First-principles data

gaseous SbBr2⁻, triplet, anion of: antimony dibromide
functional: ωB97X-D3(BJ)
remark: a ground state's spin is unsure
Sb-Br distance (center to ligand): 2.753 Å
Br-Sb-Br angle: 180 degrees

gaseous SbBr3⁺, doublet, cation of: antimony tribromide
functional: ωB97X-D3(BJ)
Sb-Br distance (center to ligand): 2.398 Å
Br-Sb-Br angle: 108 degrees